Simulation summary

## Ta2C [P-3m1], O trapped at a vacancy of C
r2SCAN+rVV10 on rescaled r2SCAN geometries results
remark: not checked against measurements
log10 of the vacancy concentration per host atom required to trap 50% of the O at 100 °C: -34.7
log10 of the vacancy concentration per host atom required to trap 50% of the O at 400 °C: -19.4
log10 of the vacancy concentration per host atom required to trap 50% of the O at 800 °C: -12.3